| Compound | Space group | Method | Result |
|---|---|---|---|
| TaZrSe₄ | C2/m | r²SCAN+rVV10 | number of electrons in occupied 4d states per Zr atom 2.8; number of electrons in occupied 5d states per Ta atom 3.7; number of electrons in occupied 4p states per Se atom 4.4; Se 4p-band center vs. EF (occupied states) -3.51 eV |
| Al₉CrO₁₈B₂ | P1 | r²SCAN+U | mean atoms-in-molecules (AIM) charge on Al 2.59 e; mean atoms-in-molecules (AIM) charge on Cr 1.90 e; mean atoms-in-molecules (AIM) charge on B 2.43 e; mean atoms-in-molecules (AIM) charge on O -1.67 e |